{"formula": "orthorhombic BaZnF4", "sg": "Cmc21, No. 36", "xc": "HSE06@PBE", "computed band gap [eV]": 7.14}
{"formula": "FeYAsS", "sg": "P4/nmm", "case": "no spin", "xc": "PBE", "computed band gap [eV]": 0.00}
{"formula": "hexagonal InGaSSe", "sg": "P-6m2, No. 187", "xc": "HSE06", "computed band gap [eV]": 1.45}
{"formula": "β-SnTe", "case": "biaxially strained by -2% in the (110) plane", "xc": "HSE06", "computed band gap [eV]": 0.00, "measured": "unstrained SnTe (rock-salt, Fm-3m): band gap = 0.3 eV (0 K, direct)"}
{"formula": "B4NP2As", "sg": "Amm2", "case": "at 8 GPa", "xc": "GFN1-xTB (tight binding)", "computed band gap [eV]": 0.82}
{"formula": "monoclinic LiAgF2", "sg": "Cm, No. 8", "xc": "PBE", "computed band gap [eV]": 0.94}
{"formula": "cubic SrCl2", "xc": "PBE0@PBE", "computed band gap [eV]": 7.46, "measured": "band gap = 7.5 eV"}
{"formula": "hexagonal Li3As", "sg": "P63/mmc, No. 194", "case": "keeping the Li3P lattice", "xc": "GW (G0W0@PBE)", "computed band gap [eV]": 1.17}
{"formula": "trigonal Ca2Cl3Br", "sg": "P3m1, No. 156", "xc": "PBE+D3(BJ)", "computed band gap [eV]": 4.95}
{"formula": "orthorhombic Pb2SbNbO6", "sg": "Amm2, No. 38", "case": "biaxially strained by +2% in the (010) plane", "xc": "LAK", "computed band gap [eV]": 1.99}
{"formula": "rhombohedral Ge4Si3", "sg": "R3m, No. 160", "case": "biaxially strained by -3.6% in the (0001) plane", "xc": "BLYP", "computed band gap [eV]": 0.19}
{"formula": "rhombohedral Tl2CS", "sg": "R-3m, No. 166", "case": "keeping the In2CS lattice", "xc": "PBEsol", "computed band gap [eV]": 0.00}